First-principles data

At the harmonic transition-state theory on RPBE//rev-vdW-DF2 level, the reaction Ru(EtCp)(dmpd)* → Ru(EtCp)* + dmpd* on Ru(0001) (dmpd: 2,4-dimethylpentadienyl) (remark: only an estimate, as no saddle converged) shows a log10 of the reverse rate constant in s⁻¹ at 300 °C, per site at unit coverages of -13.2 and a log10 of the fraction of gas-phase collisions with the surface that lead to reaction at 300 °C of -17.4.
According to ωB97M-V//PBE0-D3(BJ), the gas-phase reaction SiCl2(NH2Me) → SiCl2 + MeNH2 (remark: not checked against measurements) has a bond dissociation enthalpy (BDE) at 298 K of 107.1 kJ mol⁻¹, a free energy change ΔG for the reaction at 298 K, 1 bar of 61 kJ mol⁻¹, a free energy change ΔG for the reaction at 500 K, 1 bar of 29 kJ mol⁻¹ and a free energy change ΔG for the reaction at 700 K, 1 bar of -2 kJ mol⁻¹.